Simulation summary

Heusler AlTaNi2 was studied in r²SCAN, where its ρ_ph(300 K) along the best-conducting direction (r2SCAN) equals 63.06 μΩ-cm, its resistivity ratio of the least conductive to the most conductive direction at the r2SCAN level equals 1, its Ziman resistivity ρ_e-ph at T = 77 K (r²SCAN) equals 13.44 μΩ-cm, its temperature coefficient of the phonon-limited resistivity at 300 K in r2SCAN equals 0.344 % per K, its Drude relaxation time at 300 K (r2SCAN) equals 4.4 fs and its r2SCAN plasma frequency equals 4.19 eV.

tetragonal Rh5Mg2SiB2 (No. 127) was studied in PBEsol, at 300 K with vibrations, where its finite-temperature volume V at 300 K (DFT-PBEsol, vibrations included) equals 12.37 A^3/atom.

Within HSE06, cubic Ag3SeO4Cl (No. 215) is found to have a calculated direct band gap of 3.77 eV.

rhombohedral Pd2AsTe3Se3 (No. 146) was studied in LDA, where its cell volume per atom equals 21.6 A^3/atom.

Within r²SCAN, rhombohedral ZrNa3SbO6 (No. 167) is found to have a calculated density of 4.25 g/cc, a formation energy ΔE_cp relative to the most competing phases of 196 meV/atom and a cohesive energy (E_coh) of 4.75 eV/atom.

Within r²SCAN, hexagonal SrNaAs (No. 189) is found to have an ε(0) of 15.9.

Within G₀W₀@r2SCAN, chalcopyrite CaGeN2 (start: r²SCAN) is found to have a smallest direct energy gap from single-shot GW with r²SCAN orbitals and eigenvalues of 4.33 eV and an energy difference between the lowest direct and fundamental quasiparticle gaps (G₀W₀, r²SCAN starting point) of 0.00 eV.

Within r²SCAN, double perovskite InSr2SbO6 is found to have an electron effective mass m* of 0.38 m_e.

ZrTc2 (P63/mmc) was studied in r²SCAN, where its signed spin polarisation of the current (majority +, minority −) equals 0.0 %, its ħω_p (minimum over directions) equals 3.77 eV, its ħω_p (largest principal component) equals 4.13 eV, its electron mean free path–resistivity product λρ_0 equals 11.4 10⁻¹⁶ Ω m², its ρ_0λ along the optimal transport axis equals 10.1 10⁻¹⁶ Ω m² and its ρ × λ (worst-case axis) equals 12.2 10⁻¹⁶ Ω m².

Within GGA-PBEsol, Pd4Al5Si3 (P-43m) (wavelength: 585, thickness: 10) is found to have a smallest eigenvalue of the plasma frequency tensor of 6.16 eV, a principal plasma energy ratio ħω_p,mid/ħω_p,max of 1, an energy width ΔE of the transparent range above the lowest plasmon resonance of 0.00 eV, a spectral reflectance at 585 nm of 33 %, a −ε′/ε″ (585 nm) of 0.16 and a CIELAB L* of 65.

rhombohedral bismuth iodide (No. 167) was studied in r2SCAN+rVV10, where its calculated density equals 5.87 g/cc, its formation energy ΔE_cp relative to the most competing phases equals 60 meV/atom and its cohesive energy (E_coh) equals 2.18 eV/atom. Experiment gives BiI3 (R-3) a density of 5.778 g/cm³ (293 K) and a cohesive energy of 1.62 eV per atom (heats of formation).

Na3OCl (Pm-3m) was studied in the Bethe-Salpeter equation (on r2SCAN's bands), where its BSE-calculated electron–hole binding energy of the lowest-lying spin-singlet exciton equals 0.753 eV, its energy of the first bright exciton relative to the lowest singlet exciton equals 0.000 meV, its total oscillator strength density of the lowest-lying bright exciton equals 2.45 per nm³ and its oscillator strength f of the lowest-energy bright exciton, maximized over light polarization equals 2.4 per nm³.

Within Boltzmann equation in PBEsol, cubic AlCoAc2O6 (No. 225) (temperature: 300) is found to have a PBEsol mean lattice thermal conductivity κ_L at 300 K of 7.87 W m-1 K-1.

cubic Pb7Rh3 (No. 229) was studied in r²SCAN, where its cell volume per atom equals 23.7 A^3/atom.

trigonal ordered Cd0.5Zn0.5Se (No. 156) was studied in r2SCAN+rVV10, where its ΔE_f equals -0.75 eV/atom.

Within r²SCAN, triclinic ordered Mg0.5Hg0.5S2C2N2 (No. 2) is found to have a cell volume per atom of 19.0 A^3/atom.

Within r²SCAN, SrRhH3 (Pm-3m) is found to have a cell volume per atom of 10.6 A^3/atom.

monoclinic Pb2GeS4 (No. 14) was studied in r2SCAN+rVV10, where its calculated density equals 5.72 g/cc, its formation energy ΔE_cp relative to the most competing phases equals -6 meV/atom and its cohesive energy (E_coh) equals 3.81 eV/atom.

ScCoC (P42/mmc) was studied in r²SCAN, where its net spin moment equals 0.00 μ_B/atom.

rhombohedral sodium trichloride (No. 166) was studied in r²SCAN, where its clamped-ion dielectric permittivity ε(∞) equals 3.09, its min. optical phonon freq. (Γ point) equals 94 cm-1 and its max. Gamma-point phonon frequency (incl. LO/TO splitting) equals 353 cm-1.

Within PBEsol, from the optical spectrum, cubic ZnPtY2 (No. 225) (wavelength: 633, thickness: 10) is found to have an intraband plasma frequency of 3.85 eV.

Within r²SCAN, orthorhombic AgLi (No. 62) is found to have a net spin moment of 0.00 μ_B/atom.

Within r²SCAN, BaB2C4 (C2) is found to have a ΔE_f of -0.30 eV/atom.

orthorhombic SnSrSiS4 (No. 40) was studied in r2SCAN+rVV10, where its ΔE_f equals -1.22 eV/atom.